[HISS] vacant As site close to the coherent, pseudomorphic In0.5Ga0.5As/InP(001) interface, 6.6 Å into the In0.5Ga0.5As from interface 1, at a site bonded to 2 Ga + 2 In (remark: one site in one model; one charge is only metastable; not converged with the cell's size; the same calculation in HSE06 missed its lab check): thermodynamic charge-state transition energy (+1/-1) from the valence band top of In0.5Ga0.5As = 0.97 eV, thermodynamic charge-state transition energy (0/-1) from the valence band top of In0.5Ga0.5As = 0.95 eV, thermodynamic charge-state transition energy (-1/-2) from the valence band top of In0.5Ga0.5As = 1.42 eV
[r2SCAN] amorphous In-Ga oxide (In:Ga = 3:1), In atom (bonded to 6 O; 3.75 Å from the defect) at an O vacancy holding one H (charge -1; as H on metal; the missing O was bonded to 4 In; nearest metals In at 1.7 Å, In at 2.3 Å, In at 2.4 Å, In at 2.7 Å and In at 3.2 Å) (remark: not checked against measurements; a learned potential made the glass; it may ionize in a larger cell; metals trap two of the electrons, and in HSE06 such forms are almost never as stable as charge +1; without the cell's charged background, about 0.2 eV higher per unit of positive charge; with the core hole its sign may differ): In 1s XPS binding energy shift (initial-state approximation) referenced to the mean of all In sites in the defect-free film = -0.31 eV, defect-induced initial-state shift in the In 1s binding energy of the same atom = 0.01 eV
[HSE06 ΔSCF on r²SCAN+rVV10 geometries] clean m-HfO2(001), surface Hf atom (bonded to 6 O, and to N of the adsorbate; 1.1 Å below the adsorbate-free surface's top heavy atom) beside reacted SiMe3(NHSiMe3) (split into C3H10NSi (on Hf) and C3H9Si (on O)), coverage 0.95 per nm² (remark: its lab check passed, but had no case like this; the surface is metastable, as it has a lower form; other products may be lower; less sure for a transition metal in a compound): Hf 4f7/2 BE shift from the substrate signal = -0.21 eV
[r2SCAN] amorphous Ga-Zn oxide (Ga:Zn = 1:1), 9 O atoms (those within 4 Å of the defect) at interstitial H (charge -1; as H on metal; nearest metals Ga at 1.6 Å, Zn at 1.7 Å, Zn at 2.7 Å, Ga at 2.7 Å and Ga at 3.2 Å) (remark: not checked against measurements; a learned potential made the glass; usually not the lowest form at this charge; includes a lasting rearrangement of the glass; without the cell's charged background, about 0.2 eV higher per unit of positive charge): average defect-induced change in the initial-state O 1s binding energy of the same atoms = -0.14 eV
[r2SCAN] amorphous In-Ga-Zn-O (In:Ga:Zn = 5:1:3), O atom (bonded to 1 In and 3 Zn; 3.59 Å from the defect) at an O vacancy with one H 3.7 Å away (charge +1; as H on metal; the missing O was bonded to 3 In and 1 Zn; the metals nearest to the vacant site are Zn at 1.6 Å, In at 2.1 Å, In at 2.6 Å, Zn at 3.0 Å and In at 3.0 Å) (remark: such values missed their lab check; a learned potential made the glass): C_Q (e²qQ/h) of ¹⁷O = 2.87 MHz, quadrupolar asymmetry parameter η_Q = 0.74
[r2SCAN] α-aluminum(III) oxide, Na substitutional on Al, net spin 2 μB at charge 0 and 1 μB at charge -1 (remark: less sure for a partly filled level; from an extrapolated curve; such barriers missed their lab check, and real ones can be far lower): height of the crossing point above the initial-state minimum in the configuration coordinate diagram, hole capture at q = -1 = 0.00 eV, Marcus activation energy for hole capture by the defect in charge state -1 = 0.00 eV
[RPBE//rev-vdW-DF2] reaction N2H4* → 2 NH2* on Ru(10-15) precovered with 0.6 cymene per nm², 1.69 nm² cell, cymene: p-cymene (remark: the search may have missed a lower arrangement of the layer): intrinsic activation energy of the surface step, from the adsorbed reactant = 0.42 eV, E_TS − E(separately adsorbed products) = 2.92 eV
[r2SCAN] diplatinum silicide (Pt2Si) [I4/mmm, no. 139], in tension along [100], other stresses relaxed: true stress at 1% tensile strain = 1.55 GPa, true stress at 2.5% tensile strain = 3.94 GPa, true stress at 5% tensile strain = 7.65 GPa, true stress at 7.5% tensile strain = 11.5 GPa, true stress at 8.8% tensile strain = 13.2 GPa, true stress at 9.4% tensile strain = 13.9 GPa